Calculated properties

- h-BN, pair made of a B-site vacancy and C substituting for B (VB–CB), charge state 0, total spin S = 1, near-Cs symmetry, experimental lattice constants: hybrid DFT (HSE06) (remark: not fully relaxed) total spin-up minus spin-down population of the B atoms 0.04 electrons, total spin-up minus spin-down population of the C atoms -0.01 electrons, total spin-up minus spin-down population of the N atoms 1.97 electrons